First-principles data

1. InTi8 (100) surface (space group I4/mmm), 4.4 Å thick film: PBEsol surface energy σ 2.2 J m⁻²
2. Ga2Au2Y (100) surface (space group P4/nmm), 6.4 Å thick film: PBEsol work function 4.3 eV
3. Sn4Ag2Ni3Pd3 (space group P2/m), neutral Ni vacancy (11-fold site), supercell of 24 atoms: HSE06 electronic density of states near the Fermi level (within about 0.4 eV) 0.268 states/eV per atom
4. Sn2V (0001) surface (space group P6222), 4.9 Å thick film: PBEsol surface energy σ 1.0 J m⁻²